Calculated properties

1. slab model of the orthorhombic Pbcn HfO₂ (001) surface (free-standing, 6 cation layers), indexed on a 4.9 × 5.7 × 5.2 Å cell, with 1 H2O taken up on each face per 28 Å² cell: PBEsol on r2SCAN+rVV10 geometries (remark: not checked against measurements) energy relative to the bulk monoclinic (P21/c) phase and free H2O at 0 K 326.3 meV per cation, energy of the crystal that it was cut from relative to the bulk monoclinic (P21/c) phase 133.1 meV per cation
2. isolated slab with 8 metal-atom layers built from bulk P42/nmc ZrO₂ in the (112) orientation, indexed on a 3.6 × 3.6 × 5.2 Å cell, with 3 H2O taken up on each face per 37 Å² cell: r2SCAN+rVV10 (remark: not checked against measurements; it may have no barrier to the lower form; only metastable) energy relative to the bulk monoclinic (P21/c) phase and free H2O at 0 K 8.2 meV per cation, energy above the lowest structure found for this film 64 meV per cation
3. isolated slab with 8 metal-atom layers built from bulk P42/nmc Hf₀.₅Zr₀.₅O₂ in the (100) orientation, indexed on a 3.6 × 3.6 × 5.2 Å cell, Hf and Zr in alternate planes, with 5 H2O taken up on each face per 37 Å² cell: r2SCAN+rVV10 (remark: not checked against measurements) energy relative to the bulk monoclinic (P21/c) phase and free H2O at 0 K -136.6 meV per cation, energy of the crystal that it was cut from relative to the bulk monoclinic (P21/c) phase 94.5 meV per cation